DFT (r2SCAN) gives a Ga atom (bonded to 5 O; 3.27 Å from the defect) at interstitial H (charge -1; as H on metal; nearest metals Zn at 1.7 Å, Zn at 1.7 Å, In at 2.6 Å, Ga at 3.3 Å and Zn at 3.3 Å) in glassy InGaZnO<sub>4</sub> (remark: not checked against measurements; a learned potential made the glass; usually not the lowest form at this charge; without the cell's charged background, about 0.2 eV higher per unit of positive charge; with the core hole its sign may differ) a Ga 1s binding energy shift in the initial-state approximation, relative to the Ga mean in the pristine film of -0.03 eV and an initial-state ΔBE(Ga 1s) vs. the same atom without the defect of -0.14 eV.